glassy Al-Zr-O (cation ratio Al:Zr = 82:18) by r2SCAN+rVV10 (remark: a learned potential made the glass) → high-frequency dielectric constant 3.25, static dielectric constant 11.4
amorphous Al79B21 oxide by r2SCAN+rVV10 (remark: a learned potential made the glass; this method failed its lab check; its conductivities tend to be low) → κ$_{AF}$(100 K) 0.503 W/mK, κ$_{AF}$(150 K) 0.793 W/mK, κ$_{AF}$(200 K) 1.02 W/mK, κ$_{AF}$(250 K) 1.19 W/mK, κ$_{AF}$(400 K) 1.47 W/mK, κ$_{AF}$(500 K) 1.57 W/mK
glassy HZO (Hf:Zr = 89:11) by r2SCAN+rVV10 (remark: a learned potential made the glass) → harmonic c$_V$ at 500 K 0.333 J/(g K), harmonic c$_V$ at 600 K 0.344 J/(g K)
amorphous Sn80In20 oxide by r2SCAN+rVV10 (remark: a learned potential made the glass; this method failed its lab check; its conductivities tend to be low) → Allen–Feldman (AF) thermal conductivity at T = 300 K 0.787 W/mK, 300 K thermal diffusivity 0.324 mm²/s
glassy SiZrON (38.2 at.% Si, 3.3 at.% Zr, 9.4 at.% O and 49.1 at.% N) by r2SCAN+rVV10 (remark: a learned potential made the glass) → high-frequency dielectric constant 4.12, static dielectric constant 9.03
glassy silicon aluminum boron oxide (Si$_{0.71}$Al$_{0.23}$B$_{0.06}$O$_{1.855}$) by r2SCAN+rVV10 (remark: a learned potential made the glass) → harmonic c$_V$ at 500 K 0.989 J/(g K), harmonic c$_V$ at 600 K 1.05 J/(g K)
glassy hafnium aluminum zirconium oxide (Hf$_{0.71}$Al$_{0.19}$Zr$_{0.1}$O$_{1.905}$) by r2SCAN+rVV10 (remark: a learned potential made the glass) → Cahill minimum lattice thermal conductivity at 300 K 0.98 W/mK, high-temperature k$_{min}$ from the Cahill model 1.1 W/mK, longitudinal wave velocity 5.16 km/s, transverse elastic wave velocity 2.65 km/s
a-W$_3$Ir$_2$ by r²SCAN (remark: a learned potential made the glass; this method failed its lab check) → thermal conductivity (electronic + lattice) at 300 K 5.36 W/mK, thermal conductivity (electronic, 300 K) 4.74 W/mK, vibrational thermal conductivity at 300 K 0.62 W/mK